Calculated properties

| Crystal | Space group | System | Functional | Remark | Electronic DOS in a window of about ±0.2 eV centered on the Fermi energy [states/eV per atom] |
|---|---|---|---|---|---|
| SrCo2B2 | Fddd | - | vdW-DF3-opt2 | - | 0.266 |
| W₃Si₂ | P4/mbm, No. 127 | (001) biaxial strain, ε = -1% | PBEsol | doubtful | 0.485 |